DFT-HSE06 predicts that Cs₂Rb₂Cd₄Sb₃As [I4mm] has a ΔE_mix vs. P4mm CsRbCd₂Sb₂ and P4mm CsRbCd₂As₂ of 7.673 meV/atom.